Compound, Symmetry, Case, Method, Density of states N(E) averaged over approximately EF ± 0.4 eV [states/eV per atom]
HfTiGe4, Amm2, -, r2SCAN, 0.330
PdPtZn2O4, R-3m, 2/2 SL, PBEsol, 0.609
Mo2RhCo, I4/mmm, -, r2SCAN, 0.635
BaCaCuZn4Ge3, P-4m2, 2/2 SL, PBEsol, 0.324